DFT results

r2SCAN+rVV10 predicts that monoclinic SnKCsSe2S (C2/m) has a Sn 5p PDOS per atom integrated over occupied states of 2.1, a Se 4p PDOS per atom integrated over occupied states of 4.9, a normalized first moment of the occupied Se 4p projected density of states about the VBM of -0.94 eV, a S 3p PDOS per atom integrated over occupied states of 4.8 and a normalized first moment of the occupied S 3p projected density of states about the VBM of -2.18 eV.
r2SCAN predicts that orthorhombic Ru3Dy2Ge5 (Ibam) has a Dy 5d PDOS per atom integrated over occupied states of 2.1, a Dy 5d-band center vs. E_F (occupied states) of -2.95 eV, a Ru 4d PDOS per atom integrated over occupied states of 7.5, a Ru 4d-band center vs. E_F (occupied states) of -2.61 eV, a Ge 4s PDOS per atom integrated over occupied states of 1.3 and a Ge 4s-band center vs. E_F (occupied states) of -9.26 eV.
r2SCAN predicts that orthorhombic ZnPdIr8B6 (Pmmm) has an Ir 5d PDOS per atom integrated over occupied states of 7.9, an Ir 5d-band center vs. E_F (occupied states) of -3.90 eV, a Pd 4d PDOS per atom integrated over occupied states of 9.3, a Pd 4d-band center vs. E_F (occupied states) of -2.73 eV, a Zn 3d PDOS per atom integrated over occupied states of 10 and a Zn 3d-band center vs. E_F (occupied states) of -7.59 eV.
r2SCAN predicts that cubic MnV3 (Pm-3n) has a V 3d PDOS per atom integrated over occupied states of 4.0, a V 3d-band center vs. E_F (occupied states) of -1.59 eV, a Mn 3d PDOS per atom integrated over occupied states of 5.7 and a Mn 3d-band center vs. E_F (occupied states) of -2.40 eV.
r2SCAN gives tetragonal Pt3NbY2Si4 (P-4m2) an Y 4d PDOS per atom integrated over occupied states of 2.1, an Y 4d-band center vs. E_F (occupied states) of -2.92 eV, a Nb 4d PDOS per atom integrated over occupied states of 4.4, a Nb 4d-band center vs. E_F (occupied states) of -2.36 eV, a Pt 5d PDOS per atom integrated over occupied states of 8.9 and a Pt 5d-band center vs. E_F (occupied states) of -4.61 eV.
r2SCAN gives rhombohedral NaSn2As3O12 (R-3c) a Sn 5s PDOS per atom integrated over occupied states of 0.6, a normalized first moment of the occupied Sn 5s projected density of states about the VBM of -7.60 eV, a Sn 5p PDOS per atom integrated over occupied states of 0.9, a normalized first moment of the occupied Sn 5p projected density of states about the VBM of -4.96 eV, an As 4s PDOS per atom integrated over occupied states of 0.5 and a normalized first moment of the occupied As 4s projected density of states about the VBM of -8.76 eV.
r2SCAN gives rhombohedral ZnCuNi2Sc4 (R-3m) a Sc 3d PDOS per atom integrated over occupied states of 2.0, a Sc 3d-band center vs. E_F (occupied states) of -1.91 eV, a Ni 3d PDOS per atom integrated over occupied states of 8.9, a Ni 3d-band center vs. E_F (occupied states) of -1.97 eV, a Cu 3d PDOS per atom integrated over occupied states of 9.7 and a Cu 3d-band center vs. E_F (occupied states) of -3.48 eV.
r2SCAN predicts that YAsO4 (P21/c) has an O 2p PDOS per atom integrated over occupied states of 4.9 and a normalized first moment of the occupied O 2p projected density of states about the VBM of -2.12 eV.
r2SCAN+U gives tetragonal MoFr3F8 (I-42m) a Mo 4d PDOS per atom integrated over occupied states of 3.1, a normalized first moment of the occupied Mo 4d projected density of states about the VBM of -4.72 eV, a F 2p PDOS per atom integrated over occupied states of 5.6 and a normalized first moment of the occupied F 2p projected density of states about the VBM of -3.33 eV.
r2SCAN predicts that tetragonal AuCoZr2 (P4/mmm) has a Zr 4d PDOS per atom integrated over occupied states of 3.2, a Zr 4d-band center vs. E_F (occupied states) of -2.23 eV, a Co 3d PDOS per atom integrated over occupied states of 7.7, a Co 3d-band center vs. E_F (occupied states) of -2.59 eV, an Au 5d PDOS per atom integrated over occupied states of 9.5 and an Au 5d-band center vs. E_F (occupied states) of -5.28 eV.
r2SCAN predicts that monoclinic Zn2RhTi (P2_1/m) has a Ti 3d PDOS per atom integrated over occupied states of 3.0, a Ti 3d-band center vs. E_F (occupied states) of -2.14 eV, a Rh 4d PDOS per atom integrated over occupied states of 8.5, a Rh 4d-band center vs. E_F (occupied states) of -3.08 eV, a Zn 3d PDOS per atom integrated over occupied states of 10 and a Zn 3d-band center vs. E_F (occupied states) of -7.58 eV.
r2SCAN+rVV10 predicts that monoclinic ScCa2LiTe4 (P2/m) has a Sc 3d PDOS per atom integrated over occupied states of 1.6, a Te 5s PDOS per atom integrated over occupied states of 1.8, a normalized first moment of the occupied Te 5s projected density of states about the VBM of -10.52 eV, a Te 5p PDOS per atom integrated over occupied states of 5.1 and a normalized first moment of the occupied Te 5p projected density of states about the VBM of -2.09 eV.
r2SCAN gives monoclinic Ga2Na2As3 (P2_1/c) a Ga 4s PDOS per atom integrated over occupied states of 1.1, a normalized first moment of the occupied Ga 4s projected density of states about the VBM of -6.36 eV, a Ga 4p PDOS per atom integrated over occupied states of 1.9, an As 4s PDOS per atom integrated over occupied states of 1.6, a normalized first moment of the occupied As 4s projected density of states about the VBM of -9.99 eV and an As 4p PDOS per atom integrated over occupied states of 3.9.
r2SCAN+rVV10 predicts that monoclinic C6H10Cl2N4 (P2_1/c) has a C 2p PDOS per atom integrated over occupied states of 2.5, a normalized first moment of the occupied C 2p projected density of states about the VBM of -5.94 eV, a H 1s PDOS per atom integrated over occupied states of 0.5, a normalized first moment of the occupied H 1s projected density of states about the VBM of -7.55 eV, a N 2p PDOS per atom integrated over occupied states of 3.9 and a normalized first moment of the occupied N 2p projected density of states about the VBM of -6.35 eV.
r2SCAN predicts that Hf2As (Pnma) has a Hf 5d PDOS per atom integrated over occupied states of 3.2, a Hf 5d-band center vs. E_F (occupied states) of -2.03 eV, an As 4s PDOS per atom integrated over occupied states of 1.4, an As 4s-band center vs. E_F (occupied states) of -12.05 eV, an As 4p PDOS per atom integrated over occupied states of 3.6 and an As 4p-band center vs. E_F (occupied states) of -4.24 eV.
r2SCAN+rVV10 gives C14H20Br3IN2 (C2/c) a C 2p PDOS per atom integrated over occupied states of 2.8, a normalized first moment of the occupied C 2p projected density of states about the VBM of -5.05 eV, a H 1s PDOS per atom integrated over occupied states of 0.6, a normalized first moment of the occupied H 1s projected density of states about the VBM of -5.45 eV, a N 2p PDOS per atom integrated over occupied states of 3.5 and a normalized first moment of the occupied N 2p projected density of states about the VBM of -7.08 eV.
r2SCAN gives tetragonal Sc4La5Ge4 (I4/m) a Ge 4s PDOS per atom integrated over occupied states of 1.4, a Ge 4s-band center vs. E_F (occupied states) of -8.14 eV, a Ge 4p PDOS per atom integrated over occupied states of 3.2 and a Ge 4p-band center vs. E_F (occupied states) of -1.95 eV.
r2SCAN gives cubic IrZrSr2O6 (Fm-3m) a Zr 4d PDOS per atom integrated over occupied states of 2.0, a Zr 4d-band center vs. E_F (occupied states) of -4.94 eV, an Ir 5d PDOS per atom integrated over occupied states of 6.6, an Ir 5d-band center vs. E_F (occupied states) of -3.79 eV, an O 2p PDOS per atom integrated over occupied states of 5.1 and an O 2p-band center vs. E_F (occupied states) of -4.19 eV.
r2SCAN+rVV10 predicts that monoclinic TaGaOBr4 (C2) has an O 2p PDOS per atom integrated over occupied states of 4.8, a normalized first moment of the occupied O 2p projected density of states about the VBM of -4.04 eV, a Br 4p PDOS per atom integrated over occupied states of 5.2 and a normalized first moment of the occupied Br 4p projected density of states about the VBM of -2.37 eV.
r2SCAN+rVV10 gives monoclinic AsSF (P2_1/m) a F 2p PDOS per atom integrated over occupied states of 5.5 and a normalized first moment of the occupied F 2p projected density of states about the VBM of -4.77 eV.
r2SCAN predicts that monoclinic Al9Rh3Zr2 (C2/c) has a Zr 4d PDOS per atom integrated over occupied states of 3.2, a Zr 4d-band center vs. E_F (occupied states) of -2.55 eV, a Rh 4d PDOS per atom integrated over occupied states of 8.5, a Rh 4d-band center vs. E_F (occupied states) of -3.74 eV, an Al 3p PDOS per atom integrated over occupied states of 2.1 and an Al 3p-band center vs. E_F (occupied states) of -4.13 eV.
r2SCAN predicts that monoclinic Al2Ga3Y (C2/c) has an Al 3p PDOS per atom integrated over occupied states of 2.1 and an Al 3p-band center vs. E_F (occupied states) of -3.65 eV.
r2SCAN gives tetragonal TcGdSi (P4/nmm) a Gd 5d PDOS per atom integrated over occupied states of 2.1, a Gd 5d-band center vs. E_F (occupied states) of -2.25 eV, a Gd 4f PDOS per atom integrated over occupied states of 7.1, a Gd 4f-band center vs. E_F (occupied states) of -5.13 eV, a Tc 4d PDOS per atom integrated over occupied states of 6.4 and a Tc 4d-band center vs. E_F (occupied states) of -2.08 eV.
r2SCAN+rVV10 predicts that triclinic C36H34N2NiO6 (P-1) has a N 2p PDOS per atom integrated over occupied states of 2.9, a normalized first moment of the occupied N 2p projected density of states about the VBM of -5.04 eV, a H 1s PDOS per atom integrated over occupied states of 0.7, a normalized first moment of the occupied H 1s projected density of states about the VBM of -6.01 eV, a Ni 3d PDOS per atom integrated over occupied states of 8.3 and a normalized first moment of the occupied Ni 3d projected density of states about the VBM of -1.26 eV.